| Crystal | Symmetry | System | lab value | Functional | Remark | Result |
|---|---|---|---|---|---|---|
| BeZn3S4 | P3m1 | +2% biaxial strain in the (11-20) plane | - | PBEsol+D3 | - | hole conductivity effective mass (directional harmonic mean) 0.483 m₀ |
| Br4ClNa5 | I4/mmm, no. 139 | - | - | PBEsol+D3 | - | electron effective mass 0.32 m₀ |
| NaNbO4V | C2, no. 5 | - | - | PBE+U | - | unit-cell edge length a 9.456 Å; unit-cell parameter b 9.272 Å; lattice parameter c 8.307 Å; β angle of the conventional unit cell 90.70 degrees |
| ClHNa2 | P4/mbm, no. 127 | - | - | r²SCAN | - | hole conductivity effective mass (directional harmonic mean) 1.125 m₀ |
| LaO6Sc2Y | Pm, no. 6 | - | - | PBE | - | mean atomic volume 14 Å³/atom |
| CoPb2TeO6 | Fm-3m | +3% biaxial strain in the (001) plane | unstrained CoPb2TeO6 (cubic, Fm-3m): density = 8.994 g/cm³ (single crystal, X-ray density from cell) | PBE | not the ground state | density 8.562 g/cc; mean nearest-neighbour distance 2.139 Å; minimum first-shell coordination distance d_min of Pb 2.855 Å; longest Pb–neighbour distance in the first coordination sphere 2.942 Å; strain component in the direction normal to (001) -3.311 % |
| AlNbO4 (aluminum niobate) | P-4m2, no. 115 | - | - | r²SCAN | doubtful | hole conductivity effective mass (directional harmonic mean) 1.060 m₀ |
| CdMg3O6Zn2 | Cm, no. 8 | (001)-plane biaxial strain: +1.2% | - | PBEsol | - | unit-cell edge length a 17.48 Å; unit-cell parameter b 3.348 Å; lattice parameter c 5.172 Å; density 4.521 g/cc; mean nearest-neighbour distance 1.991 Å; minimum first-shell coordination distance d_min of Mg 1.943 Å |